r2SCAN run on monoclinic BaCO3 [#12] finished: ΔH_f = -2.42 eV/atom [measured: BaCO3 (witherite, Pnma): formation enthalpy = -291.3 kcal/mol (single crystal, 298 K)]
r2SCAN run on rhombohedral Zr3WFe8 [#160] finished: magnetization = 1.12 T, Fermi-level spin polarization = 10 %
r2SCAN run on hexagonal Hf6ZnAs2 [#189] finished: 400–700 nm absorption cross section per volume of a sphere in water in the small-particle limit = 14 μm²/μm³, 700–1350 nm absorption cross section per volume of a sphere in water in the small-particle limit = 4.1 μm²/μm³
r2SCAN+rVV10 run on Y2InS [R3m] finished: mean Bader atomic volume of yttrium = 17.7 Å3, mean Bader atomic volume of indium = 38.5 Å3, mean Bader atomic volume of sulfur = 26.0 Å3
r2SCAN run on orthorhombic Y2CoNi2 [#71] finished: worst-axis ρ_0λ = 25.2 ×10⁻¹⁶ Ω m²
r2SCAN run on cubic LiPdAl2 [#225] finished: computed E_gap = 0.00 eV
r2SCAN run on orthorhombic Pa3B2C4 [#71] finished: optical reflectivity R at 450 nm = 43 %, optical reflectivity R at 550 nm = 43 %, optical reflectivity R at 633 nm = 47 %, optical reflectivity R at 650 nm = 47 %
r2SCAN shifted to the HSE06 gap run on orthorhombic InTaO4 [#60] finished: n(0) = 2.12, electronic dielectric constant = 4.48, n at 589 nm = 2.17, optical birefringence (λ → ∞) = 0.012, birefringence at a wavelength of 589 nm = 0.020, Abbe value = 30